Simulation summary

According to RPBE + dilute-defect thermodynamics, cubic platinum dialuminide (Fm-3m) (Al excess of 0.2 at.%) (remark: the same calculation in r2SCAN missed its lab check on diffusion in compounds; a lower path may exist) has an effective activation energy at 300 °C of diffusion by the Pt vacancy, formation plus migration of 3.41 eV, an effective activation energy at 300 °C of diffusion by the Al antisite-vacancy pair, formation plus migration of 2.89 eV and an effective activation energy at 300 °C of diffusion by the Pt antisite-vacancy pair, formation plus migration of 6.59 eV.